DFT-PBEsol run on ZrTiV2N4 (space group R-3m), B substituting for N (next to 3 Ti and 3 Zr), 4.17% B (remark: doubtful: the cells may differ in a second way, such as a distortion that only some of them made, so their differences needn't come from the stated change) finished: density of states within about 0.4 eV of the Fermi energy = 0.548 states/eV per atom